Calculated properties

C2H4O in P21/c
functional: r2SCAN+rVV10
E_above_hull: 363 meV atom⁻¹
cohesive energy per atom: 4.13 eV per atom
calculated density: 1.27 g cm⁻³